Computed values

Ga4Te2SeS in P3m1, no. 156
functional: PBE+D3(BJ)
lowest ω_opt(Γ) (< 0 if imaginary): 20.07 cm^-1

AlB3P4 in Imm2, no. 44
functional: GFN1-xTB (tight binding)
remark: doubtful: it relaxed to a cell whose proportions differ from the given one's by over 8%
lowest ω_opt(Γ) (< 0 if imaginary): -281.0 cm^-1

GeTa3C3Sn in R3m
functional: PET-OMAD-S (machine-learned potential)
lowest ω_opt(Γ) (< 0 if imaginary): 41.04 cm^-1

orthorhombic RuTe2
functional: PET-OMat-S (machine-learned potential)
lowest ω_opt(Γ) (< 0 if imaginary): 99.55 cm^-1

lanthanum ruthenium silicide (LaRuSi) in P4/nmm, no. 129
functional: r2SCAN meta-GGA
lowest ω_opt(Γ) (< 0 if imaginary): 98.16 cm^-1

hafnium silicide (HfSi2) in Immm, no. 71
functional: DFT (PBEsol)
lowest ω_opt(Γ) (< 0 if imaginary): 168.7 cm^-1

Al-In compound Al3In in I4/mmm, no. 139
functional: PET-OMat-S (machine-learned potential)
lowest ω_opt(Γ) (< 0 if imaginary): 121.6 cm^-1

LaGaB2O6 in R3, no. 146
functional: DFT (PBE)
lowest ω_opt(Γ) (< 0 if imaginary): 107.1 cm^-1